Calculated properties

rhombohedral ordered Si₀.₅Ge₀.₁₂₅Sn₀.₃₇₅ (R3m), -1.6% isotropic strain within the (0001) plane / GGA-PBEsol / ε⊥ (normal to the (0001) plane): 0.970 %
rhombohedral Sc₂RuBiO₆ (R3), -0.75% isotropic strain within the (0001) plane / GGA-PBE / ε⊥ (normal to the (0001) plane): 1.007 %
In2GaAl2N5 (R3m), -2.4% biaxial strain in the (0001) plane / GGA-PBEsol / ε⊥ (normal to the (0001) plane): 1.206 %
rhombohedral PtTe (R-3m), +0.5% isotropic strain within the (0001) plane / rev-vdW-DF2 / ε⊥ (normal to the (0001) plane): -0.666 %
rhombohedral FeCoNi₂ (R-3m), -0.5% isotropic strain within the (0001) plane / GGA-PBEsol / ε⊥ (normal to the (0001) plane): 0.251 %
Li4In3GaSe8 (R3m), -0.5% biaxial strain in the (0001) plane / GGA-PBE / ε⊥ (normal to the (0001) plane): 0.358 %
rhombohedral ScGa₂AlO₆ (R3), -2.25% isotropic strain within the (0001) plane / GGA-PBEsol / ε⊥ (normal to the (0001) plane): 1.817 %
rhombohedral LaLuAl₂O₆ (R32), +3% isotropic strain within the (0001) plane / GGA-PBE / ε⊥ (normal to the (0001) plane): -1.337 %
trigonal GaAl₂P₃ (P3m1), -2.4% isotropic strain within the (0001) plane / LDA / ε⊥ (normal to the (0001) plane): 1.340 %
hexagonal NaNbS₂ (P6₃/mmc), -1.5% isotropic strain within the (0001) plane / GGA-PBE / ε⊥ (normal to the (0001) plane): 0.904 %
rhombohedral LuInGa₂O₆ (R3), +0.8% isotropic strain within the (0001) plane / GGA-PBEsol / ε⊥ (normal to the (0001) plane): -0.698 %
rhombohedral Ge₂BiSbTe₅ (R3m), -1% isotropic strain within the (0001) plane / rev-vdW-DF2 / ε⊥ (normal to the (0001) plane): 0.829 %
MgSiN2 (R3m), +1.5% biaxial strain in the (0001) plane / GGA-PBE / ε⊥ (normal to the (0001) plane): -0.494 %
LaFe3Sn2 (P6/mmm), -0.8% biaxial strain in the (0001) plane / GGA-PBE / ε⊥ (normal to the (0001) plane): 0.356 %
rhombohedral HgIn (R-3m), -1.5% isotropic strain within the (0001) plane / GGA-PBE / ε⊥ (normal to the (0001) plane): 1.721 %
trigonal ordered WS₀.₂₅Se₁.₇₅ (P3m1), -1% isotropic strain within the (0001) plane / PBE+D3(BJ) / ε⊥ (normal to the (0001) plane): 0.400 %
rhombohedral ordered ScGa₀.₅Al₀.₅O₃ (R3), +3% isotropic strain within the (0001) plane / GGA-PBEsol / ε⊥ (normal to the (0001) plane): -2.285 %
trigonal ordered Ga₀.₅Al₂.₅N₂As (P3m1), -1.5% isotropic strain within the (0001) plane / GGA-PBE / ε⊥ (normal to the (0001) plane): 0.863 %
TiAs (P63/mmc), +2% biaxial strain in the (0001) plane / GGA-PBE / ε⊥ (normal to the (0001) plane): -1.746 %
hexagonal bismuth tellurochloride (P6₃mc), +1.5% isotropic strain within the (0001) plane / PBE+D3(BJ) / ε⊥ (normal to the (0001) plane): -1.762 %
rhombohedral KGdSeTe (R3m), +2.25% isotropic strain within the (0001) plane / GGA-PBE / ε⊥ (normal to the (0001) plane): -1.652 %
NaLiTaNbO6 (R3), +0.75% biaxial strain in the (0001) plane / GGA-PBEsol / ε⊥ (normal to the (0001) plane): -0.411 %
rhombohedral Zn₃GeO₄ (R3m), +1% isotropic strain within the (0001) plane / rev-vdW-DF2 / ε⊥ (normal to the (0001) plane): -0.821 %
27R-SiC (R3m), +3% biaxial strain in the (0001) plane / r²SCAN / ε⊥ (normal to the (0001) plane): -0.477 %